DFT results

1. α-cristobalite SiO2(101) with 4.9 single silanols per nm², band of the Si-O stretch of OH bonded to Si (mixed with the bend of OH bonded to Si; motion of the slab's own bonds; the higher in wavenumber of 2 such; 4 modes per cell) at the reacting site after the step O-H* + Si(nPr)(OMe)3 → O-Si(nPr)(OMe)2* + MeOH, 1.6 nm² cell: PBEsol (remark: not checked against measurements; the product may have lower forms; rough, from few k-points) infrared intensity (per cell, summed over both in-plane directions) 310 km/mol